Within DFT-r2SCAN, Ti at the fcc Rh Σ9 (114)[11̄0] symmetric tilt GB (solute concentration at the boundary of 1 atom/1.23 nm²) (remark: this method missed its lab check) is found to have a solute segregation energy to the lowest-energy site from a substitutional site in bulk Rh (negative if bound) of -0.30 eV.